Formula & Symmetry & System & Theory & Remark & Result \\
\hline
2H-tungsten telluride & P6_3/mmc & Ru incorporated on the W sublattice (RuW), 25% Ru & LC-ωPBE & doubtful & net spin magnetic moment per cell 0.250 Bohr magnetons; largest local spin magnetic moment μ_spin 0.232 Bohr magnetons \\
Ge2OF4 & Cc & neutral F-site vacancy (VF) (site 1 of 4), 28-atom cell & r²SCAN & - & net spin magnetic moment per cell 1 Bohr magnetons \\
ecandrewsite (zinc metatitanate) & - & Ni incorporated on the Zn sublattice (NiZn), 25% Ni & LDA & - & net spin magnetic moment per cell 2 Bohr magnetons; largest local spin magnetic moment μ_spin 1.471 Bohr magnetons \\
Cs4AgI3 & Cmmm & Se incorporated on the I sublattice (SeI) (site 2 of 2), 1 in 12 & r²SCAN & - & net spin magnetic moment per cell 1 Bohr magnetons; largest local spin magnetic moment μ_spin 0.407 Bohr magnetons \\
ordered Cd0.4Zn0.6O & Imm2 & Ag incorporated on the Cd sublattice (AgCd), 1 in 6 & PBEsol & - & net spin magnetic moment per cell 0.930 Bohr magnetons; largest local spin magnetic moment μ_spin 0.238 Bohr magnetons \\
ordered Mg0.875Zn0.125O & Pmmm & P incorporated on the O sublattice (PO) (site 1 of 4), 1 in 16 & MS-PBEl & - & net spin magnetic moment per cell 1 Bohr magnetons; largest local spin magnetic moment μ_spin 0.317 Bohr magnetons \\
zinc-blende aluminum arsenide & F-43m & Li incorporated on the Al sublattice (LiAl), 1 in 16 & r²SCAN & doubtful: the moment doesn't fit the electron count, so bands are partly filled on this k-mesh & net spin magnetic moment per cell 0.889 Bohr magnetons; largest local spin magnetic moment μ_spin 0.067 Bohr magnetons \\
alpha-PbO2-type GeO2 & Pbcn & Co substituting for Ge, 1 in 8 & WC & - & net spin magnetic moment per cell 1 Bohr magnetons; largest local spin magnetic moment μ_spin 0.595 Bohr magnetons \\
MgInVO4 & Imma & Pb incorporated on the In sublattice (Pb_In), 1 in 4 & HSE12s & - & net spin magnetic moment per cell 7 Bohr magnetons; largest local spin magnetic moment μ_spin 1.853 Bohr magnetons \\
zircon (ZrSiO4) & - & Ag incorporated on the Si sublattice (AgSi), 1 in 6 & TM & - & net spin magnetic moment per cell 1 Bohr magnetons; largest local spin magnetic moment μ_spin 0.283 Bohr magnetons \\
In4Al2P5Sb & P1 & Sn incorporated on the P sublattice (SnP) (site 4 of 5), 1 in 10 & LDA & doubtful: the moment doesn't fit the electron count, so bands are partly filled on this k-mesh & net spin magnetic moment per cell 0.548 Bohr magnetons; largest local spin magnetic moment μ_spin 0.213 Bohr magnetons \\
stannite-type silver zinc tin sulfide & - & Pd incorporated on the Ag sublattice (PdAg), 1 in 8 & r²SCAN+D3(BJ)-ATM & - & net spin magnetic moment per cell 1 Bohr magnetons; largest local spin magnetic moment μ_spin 0.469 Bohr magnetons \\
Sr2Bi2O2S3 & C2/m & P incorporated on the O sublattice (PO), 1 in 6 & r²SCAN & - & net spin magnetic moment per cell 1 Bohr magnetons; largest local spin magnetic moment μ_spin 0.511 Bohr magnetons \\
sodium fluorotitanate & P-31m & S incorporated on the F sublattice (SF), 1 in 18 & PBEsol & - & net spin magnetic moment per cell 1 Bohr magnetons; largest local spin magnetic moment μ_spin 0.630 Bohr magnetons \\
In7GaSe6S2 & P3m1 & Cd incorporated on the In sublattice (CdIn) (site 2 of 7), 1 in 21 & DD-r²SCANH & doubtful & net spin magnetic moment per cell 1 Bohr magnetons \\
CuZnP2O7 & C2 & neutral Cu-on-P antisite (CuP), 33-atom cell & r²SCAN & - & net spin magnetic moment per cell 3 Bohr magnetons; largest local spin magnetic moment μ_spin 0.952 Bohr magnetons \\